Calculated properties

When N substituting for Si at the Si-core Lomer edge dislocation in SiC [F-43m] (Burgers vector 1/2⟨110⟩, line along ⟨110⟩, glide plane (001), core structure: 5/7 ring, one defect per 12.3 Å of line) is calculated with HSE06 on r2SCAN geometries (remark: the same calculation in r2SCAN missed its lab check in Si; the crystal between the cell's cores is strongly sheared), the binding energy to the dislocation in charge state +1 (positive = attractive) is 3.06 eV and the binding energy to the dislocation in charge state 0 (positive = attractive) is 2.78 eV.
We ran r2SCAN on substitutional Zn on the Si site at the Lomer dislocation core in Si [Fd-3m] (Burgers vector 1/2⟨110⟩, line along ⟨110⟩, glide plane (001), core structure: 5/7 ring, one defect per 15.4 Å of line) (remark: this method missed its lab check; may be much too strong, as the cell's other dislocations add to the shear; the crystal between the cell's cores is strongly sheared) and found that its defect–dislocation interaction energy at E_F = E_g/2 above the VBM, attraction counted as positive, charge -2 at the core and -1 in bulk is 1.15 eV, its binding energy to the dislocation in charge state 0 (positive = attractive) is 0.99 eV, its binding energy to the dislocation in charge state -1 (positive = attractive) is 1.07 eV and its binding energy to the dislocation in charge state -2 (positive = attractive) is 1.22 eV.
We ran r2SCAN on N on As's site at the Ga core of the 30° Shockley partial in GaAs [F-43m] (Burgers vector 1/6⟨112⟩, line along ⟨110⟩, glide plane (111), core structure: glide set, with its core atoms paired along the line, one defect per 16.0 Å of line) (remark: this method missed its lab check in Si) and found that its binding energy to the dislocation in charge state 0 (positive = attractive) is 0.44 eV.